DFT results

Crystal, Space group, System, Method, Remark, Calculated band gap [eV], lab value
TaNb3Co2Ni2, Cm, 2:2 superlattice, N12, -, 0.0, -
Ta4VW, Pmmm, 1 + 1 superlattice, PBEsol, -, 0.0, -
SnGeTe2, -, "two-dimensional crystal, 180°-twisted bilayer with Sn directly above non-interfacial Te", rSCAN, -, 0.0, -
Mn2NiPdAl4, Pmmm, 1:1 superlattice, LAK, -, 0.0, -
Al4Se3STe2, Cm, -, M11, -, 7.9, -
SiP, -, "two-dimensional crystal, 180°-twisted bilayer with P in the hollow position", HSE06+D3, -, 1.7, -
Cu3Ti, Pmmn, -, HSE06, -, 0.0, -
LiAuS, Cmcm, -, HSE06, -, 2.0, -
Cd2HfAlPd4, P4/nmm, 2 + 2 superlattice, HSE06, -, 0.0, -
SrMgBi, I4/mmm, -, SOGGA, -, 0.0, -
AuInGeSe2S2, C2, 1:1 superlattice, HSE06, -, 1.6, -
Fe2Co4ZnSi, P4/nmm, 2 + 2 superlattice, r²SCAN-L, -, 0.0, -
Sr4BiSbBr2, P21/m, 2:2 superlattice, PBEsol+D3, -, 1.0, -
CuNi, P-3m1, 2:2 superlattice, PBEsol, -, 0.0, -
Hf2ZrSnS7Te, Pm, 2 + 2 superlattice, rev-vdW-DF2, -, 0.0, -
AgAuCu2Co2Sn2, Pmmm, 2:2 superlattice, HSE06, doubtful: the cell isn't fully relaxed, 0.0, -
HfFe2Al, Fm-3m, -, PBEsol+DMFT, -, 0.0, -
Ti2HfTaC2N2, Cm, 1 + 1 superlattice, HISS, -, 0.0, -
MgSnO3, Cmcm, -, GW (G0W0 from r²SCAN), -, 4.1, "MgSnO3 (phase not stated): optical gap = 3.38 eV (film, direct allowed, spray-deposited from 1:1 Mg:Sn solution, annealed at 500 C, Tauc plot)"
SrPbH2O2ClBr, P3m1, 1:1 superlattice, HSE06, -, 4.1, -
TaNbTe4, P3m1, 4:4 superlattice, HSE06+D3(BJ), -, 0.0, -
NiC, Cmcm, -, PBEsol+DMFT, -, 0.0, -
Ca2Pb4Te3Se3, Pmmn, 2:2 superlattice, PBEsol, -, 0.8, -
CsSbS2, R3m, -, RS-DDH, -, 1.3, -
3R-MoS2, -, -, HSE06+D3(BJ), -, 1.2, -
CdHgTe2, P3m1, 2 + 2 superlattice, HSE06, -, 0.6, -
PtGe2, Fm-3m, -, HSE06, -, 0.0, "PtGe2 (Pnnm): band gap = 0 eV (metallic, no gap)"
HfTaTe2Se2, Cm, -, r²SCAN+rVV10, -, 0.0, -
Hf2Ti2Te3Se3, P-1, 2:2 superlattice, HSE06, -, 0.0, -
Pt2Al3, P-3m1, -, HISS, -, 0.0, -
NbMoB4, P6/mmm, 1 + 1 superlattice, HSE06, -, 0.0, -
FeReAu2Ga4, P2/m, 2:2 superlattice, HSE06, -, 0.0, -